DFT results

DFT (PBEsol) predicts that the (101) face of intermetallic La2Pt2Au (P4/mbm, no. 127) (12.1 Å film) has a theoretical band gap of 0.00 eV.
HSE03 gives AlNbO4 (aluminum niobium oxide) (P2/c, no. 13) a theoretical band gap of 4.61 eV.
HSE12s gives the (010) face of ordered Mg0.2Cd0.4Hg0.4Te (Imm2, no. 44) (9.2 Å film) a theoretical band gap of 1.85 eV.
hybrid DFT (HSE06) gives Al3GaS2Se4 (P1) a theoretical band gap of 3.04 eV.
TASK gives the (11-20) face of SrLaZn2Si2 (strontium lanthanum zinc silicide) (P-3m1, no. 164) (6.3 Å film) a theoretical band gap of 0.00 eV.
DFT (r2SCAN) gives intermetallic Sc8Au6InSn (C2/m, no. 12) a theoretical band gap of 0.00 eV.
HSE03 gives the (001) surface of Ag2CuIn4 (C2/m) (10.5 Å film) a theoretical band gap of 0.00 eV.
HSE03 gives the (11-20) face of ScNbC2 (scandium niobium carbide) (P63/mmc, no. 194) (4.8 Å film) a theoretical band gap of 0.00 eV.
hybrid DFT (HSE06) predicts that the (100) face of ordered Rb0.5Li0.5Br (Immm, no. 71) (6.4 Å film) has a theoretical band gap of 4.74 eV.
HISS gives the (100) surface of TlSe-type InGaTe2 (I4/mcm) (16.5 Å film) a theoretical band gap of 0.58 eV.
r²SCAN+SOC predicts that intermetallic TaRhAl2 (P4/mmm, no. 123) has a theoretical band gap of 0.00 eV.
hybrid DFT (HSE06) predicts that the (100) face of HgS (mercury sulfide) (Pmn21, no. 31) (15.3 Å film) has a theoretical band gap of 1.60 eV. Measurements on bulk HgS (trigonal) find a band gap of 2.0 eV (approximate value).
DFT (r2SCAN) gives a (111)-cut slab of intermetallic Sr2Rh (about 8 Å thick) a theoretical band gap of 0.00 eV.
DFT-LDA predicts that the (001) face of intermetallic V2Pt (Fmmm, no. 69) (11.7 Å film) has a theoretical band gap of 0.00 eV.
BEEF-vdW predicts that the (100) face of TiCoGe (titanium cobalt germanide) (Pnma, no. 62) (12.3 Å film) has a theoretical band gap of 0.00 eV.
PBEsol+SOC gives intermetallic TaVFe (Imma, no. 74) a theoretical band gap of 0.00 eV.